{"formula": "amorphous S81Te14Ge5", "xc": "r2SCAN+rVV10", "remark": "a learned potential made the glass; this method failed its lab check; its conductivities tend to be low", "Allen-Feldman thermal conductivity at 300 K [W/(m K)]": 0.156, "thermal diffusivity at 300 K [mm²/s]": 0.119}
{"formula": "amorphous Si90Al10 oxynitride with 20% N", "xc": "r2SCAN+rVV10", "remark": "a learned potential made the glass; this method failed its lab check; its conductivities tend to be low", "Allen-Feldman thermal conductivity at 300 K [W/(m K)]": 1.02, "thermal diffusivity at 300 K [mm²/s]": 0.551}